Calculated properties

Q: What does hybrid DFT (HSE06) give for In<sub>2</sub>CaO<sub>4</sub> (Cmcm) (biaxially strained by +1% in the (100) plane)?
A: The unit cell dimension a is 3.182 Å, the b-axis lattice constant is 10.67 Å, the c lattice constant is 10.56 Å, the mass per unit volume is 6.185 g/cm^3, the average nearest-neighbor distance ⟨d<sub>NN</sub>⟩ is 2.179 Å and the minimum distance from Ca to its nearest neighbors is 2.298 Å.